vdW-DF3-opt2 run on CaZrN2 (space group R-3m) finished: heat of formation = -1.8 eV per atom
MACE-MPA-0 (machine-learned potential) run on In3TiSn2O6 (space group C2/m), C2/m configuration, 56% heteroatomic pairs finished: heat of formation = -1.4 eV per atom
PBEsol run on KIrSe2 (space group R-3m) finished: heat of formation = -0.6 eV per atom
PBEsol run on VWFe2Co8 (space group P-4m2) (remark: doubtful) finished: heat of formation = 0.0 eV per atom
PET-MAD-S 1.6 (machine-learned potential) run on Ca4RhAg3 (space group R-3m) finished: heat of formation = -0.3 eV per atom
PBEsol run on W2CoPt9 (space group P4/mmm) finished: heat of formation = -0.1 eV per atom
r2SCAN+rVV10 run on HfZrGe2O8 (space group Cm) (remark: doubtful: it includes the strain energy of another functional's geometry) finished: heat of formation = -2.8 eV per atom
LDA run on Cu5Co3PtNi (space group P4mm) (remark: doubtful: it includes the strain energy of another functional's geometry) finished: heat of formation = 0.2 eV per atom
PBEsol run on ZrMoSe4 (space group Cm) (remark: doubtful: it includes the strain energy of another functional's geometry) finished: heat of formation = -0.9 eV per atom
r²SCAN run on Hf5As4 (space group I4/m) finished: heat of formation = -0.9 eV per atom
r²SCAN run on LaNi2C4 (space group I41/amd) finished: heat of formation = 0.6 eV per atom
PBEsol run on TaRhNi4 (space group F-43m) finished: heat of formation = -0.3 eV per atom
r²SCAN run on Zr3Si3N8 (space group R3) finished: heat of formation = -1.3 eV per atom
PBEsol run on Sb2AlNAs2 (space group P-3m1) finished: heat of formation = 0.2 eV per atom
HSE06 run on Y3Hg2Al7 (space group R-3m) (remark: doubtful: it includes the strain energy of another functional's geometry) finished: heat of formation = -0.4 eV per atom
r²SCAN run on WFe3 (space group P4/mmm) finished: heat of formation = 0.1 eV per atom
rev-vdW-DF2 run on ZrPt2Se3Te3 (space group P31m) finished: heat of formation = -0.5 eV per atom
BEEF-vdW run on Ca2CuGe2 (space group C2/m) (remark: doubtful: it includes the strain energy of another functional's geometry) finished: heat of formation = -0.5 eV per atom
PET-OMat-S (machine-learned potential) run on Ta5Mo2 (space group R-3m) finished: heat of formation = -0.1 eV per atom
AM05 run on Zr2TiAg3 (space group P4/mmm) (remark: doubtful: it includes the strain energy of another functional's geometry) finished: heat of formation = 0.0 eV per atom
MACE-MPA-0 (machine-learned potential) run on AgInSnTe4 (space group I-4) finished: heat of formation = -0.3 eV per atom
PBEsol run on Zr3Au3Zn3Al2Ga (space group P-1) finished: heat of formation = -0.5 eV per atom
SevenNet-0 (machine-learned potential) run on Ti2FeCoSb2 (space group R3m) finished: heat of formation = -0.6 eV per atom
OFR2 run on AuPd4In (space group Cmmm) finished: heat of formation = -0.3 eV per atom